## MgO [Fm-3m], temperature: 300
Boltzmann equation in PBEsol results
PBEsol-BTE ⟨κ_lat⟩ at room temperature: 53.64 W/(m K)
lattice thermal conductivity along the least conductive direction at room temperature (BTE, PBEsol): 53.64 W/(m K)
ratio of κph in the most conductive direction to that in the least conductive (300 K, Boltzmann equation, PBEsol): 1.00
PBEsol-BTE average phonon linewidth normalized by frequency at room temperature: 0.77 %
relative contribution of phonon coherences to the lattice thermal conductivity at room temperature (BTE, PBEsol): 0.41 %
observed: thermal conductivity 36 W/(m K) (approximate value)